Simulation summary

## MnPd8 in I4/mmm, spins alternating (101) planes
DFT-PBEsol results
density of states within about 0.4 eV of the Fermi level: 1.291 states/eV per atom
largest spin moment on one atom: 3.870 μB

## V2WSiGe5 in P1, No. 1, -3.6% axial strain in the [010] direction
r²SCAN+rVV10 results
density of states within about 0.2 eV of the Fermi level: 0.469 states/eV per atom
energy relative to the unstrained cell: 18.57 meV/atom
uniaxial stress, positive in tension: -11.95 GPa

## Nb2ReS6 in Cm, No. 8
vdW-DF3-opt2 results
formation energy: -1.14 eV/atom

## AlB2-type CrB2 in P6/mmm
vdW-DF-cx results
magnetic moment: 0.22 μB/atom

## Hg5BeSe5Te in Pmm2
PET-OMAD-S (machine-learned potential) results
formation energy: -0.23 eV/atom

## MgPbZn4Te6 in P3m1
DFT-PBEsol results
electron effective mass: 0.68 m_e

## NiCuAl in Imma, at 6 GPa
HSEsol results
volume: 11.7 Å³/atom

## In5Al3P4Sb4 in R3m, on the lattice of In5Al3As4Sb4
hybrid DFT (HSE06) results
calculated band gap: 0.00 eV

## Rb3PoF in Pm-3m, No. 221
DFT (r2SCAN) results
elastic constant C44: 11.40 GPa
Poisson's ratio (Hill average): 0.234
longitudinal speed of sound in a polycrystal: 2.794 km/s
transverse speed of sound in a polycrystal: 1.647 km/s
elastic Debye temperature: 166.2 K

## TaNi2Si2 in I4/mmm
DFT-PBEsol results
remark: without LO-TO splitting
highest zone-center phonon: 564 cm-1

## YCr2Si2 in I4/mmm, No. 139
AM05 results
magnetic moment: 0.00 μB/atom

## SbS2 in C2/m, No. 12
PBE0 results
calculated band gap: 2.08 eV

## RbAuF6 in R-3m, No. 166
rSCAN results
remark: doubtful
electron effective mass: 3.41 m_e

## FeCu2Au in R-3m, No. 166
EAM (force field) results
shear modulus (Hill average): 30.14 GPa
Young's modulus (Hill average): 83.84 GPa
elastic constant C11: 177.2 GPa
elastic constant C12: 103.1 GPa
elastic constant C13: 94.57 GPa
elastic constant C33: 217.9 GPa

## AlPd6Te in P4/mmm, on the lattice of ScPd6Te
DFT (r2SCAN) results
elastic constant C33: 161.2 GPa
elastic constant C44: 35.90 GPa
Poisson's ratio (Hill average): 0.375
longitudinal speed of sound in a polycrystal: 4.167 km/s
transverse speed of sound in a polycrystal: 1.865 km/s
elastic Debye temperature: 247.7 K

## C22H14N2 in P2_1/c, No. 14, at 1.5 GPa
rVV10 results
lowest optical phonon at the zone centre (negative if imaginary): 46.64 cm⁻¹